[r2SCAN] Y2PtIn [P4/mmm]: perceptual lightness L* = 76, a* value = 1, CIE b* = 2, metric chroma C*ab = 3
[r2SCAN] La2PtCu2 [C2/m]: perceptual lightness L* = 74, a* value = 7, CIE b* = 6, metric chroma C*ab = 9
[r2SCAN] NbMn intermetallic [Pm-3m]: perceptual lightness L* = 84, a* value = -1, CIE b* = 2, metric chroma C*ab = 2
[r2SCAN] Mg2NiRhSb2 [Ibam]: perceptual lightness L* = 63, a* value = 2, CIE b* = -3, metric chroma C*ab = 4